Cs2H5KOZr in No. 107, -0.5% [100] uniaxial strain | r2SCAN | calculated smallest direct gap: 2.878 eV
MoNb4Ta in No. 65, -2% [100] uniaxial strain | PET-OMAD-S (machine-learned potential) (remark: without LO-TO splitting) | highest zone-center phonon: 228 cm-1
LiCaBN2 in I-4m2 | N12 | static dielectric constant: 12.9
ordered WS1.5Te0.5 in No. 6 | r2SCAN+rVV10 | hole mass (harmonic mean over directions): 0.849 m_e